Calculated properties

Task: estimate the TASK result for HgVO3 [P-1].
Answer: m$_e$* 1.40 mₑ

Task: estimate the WC result for triclinic In$_2$MgSSeTe$_2$ [P1].
Answer: m$_e$* 0.15 mₑ

Q: What does mBJ give for monoclinic AlInO$_3$ [C2/m]?
A: The m$_e$* is 0.39 mₑ.

Task: estimate the rMS-RPBEl result for tetragonal AgAsCaO$_4$ [I$\bar{4}$].
Answer: m$_e$* 0.52 mₑ

Q: What does r²SCAN give for tetragonal Br$_4$ClInK$_4$ [I4/m]?
A: The m$_e$* is 0.71 mₑ.

Task: estimate the PBEsol+D3 result for trigonal Ag$_2$I$_6$Te [P$\bar{3}$1m] (remark: doubtful).
Answer: m$_e$* 0.64 mₑ

Q: What does DFT-LDA give for trigonal Ca$_2$I$_6$Pb [P$\bar{3}$1m]?
A: The m$_e$* is 0.88 mₑ.

Task: estimate the HISS result for ZrGe3O8 [P2].
Answer: m$_e$* 0.42 mₑ

Q: What does HSE give for triclinic AuBr$_2$I$_3$K$_2$ [P$\bar{1}$] (remark: doubtful)?
A: The m$_e$* is 0.13 mₑ.

Q: What does DFT-LDA give for monoclinic CsO$_2$Tl [C2/m]?
A: The m$_e$* is 0.27 mₑ.

Q: What does DFT-LDA give for monoclinic Ag$_2$LiS$_3$SeV [Cm] (remark: doubtful)?
A: The m$_e$* is 2.14 mₑ.

Task: estimate the DFT-LDA result for trigonal GaGeSbSe [P3m1] (remark: doubtful: the result may owe much to the strain of another method's geometry).
Answer: m$_e$* 0.24 mₑ